Crystal	System	Method	Largest C-Ru-P angle [degrees]
gaseous Ru(CO)3(PH3)⁻	doublet, anion of: tricarbonyl(phosphine)ruthenium	ωB97X-D3(BJ)	115
gaseous Ru(CO)4(PMe3)	name: tetracarbonyl(trimethylphosphine)ruthenium	ωB97X-D3(BJ)	180